{"compound": "trigonal ordered Mg0.5Cd0.5S", "space_group": "P3m1", "system": "(11-20)-oriented surface, 8.1 Å thick film", "method": "r²SCAN+D4", "surface energy [J/m²]": 0.6}
{"compound": "orthorhombic C5 Hf1 Ta2 V2", "space_group": "Immm", "system": "(010)-oriented surface, 6.6 Å thick film", "method": "r2SCAN", "work function [eV]": 3.5}
{"compound": "Zn4Se2TeS", "space_group": "I-42m", "system": "neutral Se-on-S antisite, 32-atom cell, from the pure elements", "method": "PBEsol", "formation energy [eV]": 0.3}
{"compound": "trigonal Cd1 Mg2 O6 Zn3", "space_group": "P3m1", "system": "fluorine atom occupying an oxygen lattice site (FO) (site 3 of 6), substitution level 1/18", "method": "LAK", "calculated widest gap near the Fermi level [eV]": 0.815, "calculated gap between filled and empty levels [eV]": 0.000}
{"compound": "tetragonal Ag1 Ga2 Li1 Te4", "space_group": "I-4", "method": "PET-MAD-S 1.6+D3(BJ) (machine-learned potential)", "highest zone-centre vibration of the computed cell [cm⁻¹]": 343.5, "energy of mixing from AgGaTe2 and LiGaTe2 in the I-42d structure [meV/atom]": -5.718}
{"compound": "trigonal Hf2 Se6 Zr1", "space_group": "P-3m1", "system": "neutral selenium-site vacancy (VSe) (site 1 of 3), supercell size: 36 atoms", "method": "PBE+D3(BJ)", "mean outward shift of the defect site's first shell of neighbours [Å]": 0.056, "largest shift of a host atom [Å]": 0.057}
{"compound": "hexagonal Li1 Ta1 Zr1", "space_group": "P63/mmc", "system": "(10-10)-oriented surface, 16.5 Å thick film", "method": "r²SCAN+D3(BJ)", "surface energy [J/m²]": 1.6}
{"compound": "orthorhombic Sc1 Si2 V1", "space_group": "Pmc21", "system": "(010)-oriented surface, 5.0 Å thick film", "method": "PBEsol", "density of states within about 0.2 eV of the Fermi level [states/eV per atom]": 1.314}
{"compound": "orthorhombic ordered TiGe0.5Si1.5", "space_group": "C222", "system": "gallium atom occupying a silicon lattice site (GaSi) (site 1 of 3), doped with 5.56% gallium", "method": "r2SCAN", "density of states within about 0.4 eV of the Fermi level [states/eV per atom]": 0.372}
{"compound": "monoclinic S1 Te1 W1", "space_group": "Pm", "system": "sheet, 1L", "method": "PBE+D3(BJ)", "cleavage energy [J/m²]": 0.5}
{"compound": "In2SeS", "space_group": "R3m", "method": "PBE+D3", "hole mass (harmonic mean over directions) [m_e]": 0.211}
{"compound": "NbW2MoSe8", "space_group": "P-6m2", "system": "neutral Mo-on-W antisite, 36-atom cell", "method": "r²SCAN+D3(BJ)", "density of states within about 0.4 eV of the Fermi level [states/eV per atom]": 0.226}